Q: What does r²SCAN give for the (110) surface of ScNi5Al4 in P4/mmm (6.1 Å film)?
A: The workfunction is 4.41 eV.

Task: estimate the HSE result for the (100) surface of Ni2AgSn in Ama2 (8.8 Å film).
Answer: workfunction 4.64 eV

Task: estimate the HSE result for the (100) face of tetragonal Au3SnSb2 in I4/mmm (4.0 Å thick film).
Answer: workfunction 4.55 eV

Task: estimate the HSE result for a thin (110)-oriented layer of Ba2ZnIn (t ≈ 14 Å, outermost Ba atoms replaced with Y).
Answer: workfunction 3.48 eV